- Rb3Ag2HP4O14 (space group P-1): r²SCAN spacing between the uppermost valence band and the next one of like spin 0.00 eV
- CuMgO2 (space group I41/amd): r²SCAN spacing between the uppermost valence band and the next one of like spin 0.00 eV
- La2NiSnO6 (space group P21/c): r²SCAN+U spacing between the uppermost valence band and the next one of like spin 0.05 eV
- SrCuCmSe3 (space group Cmcm): r²SCAN+rVV10 spacing between the uppermost valence band and the next one of like spin 0.00 eV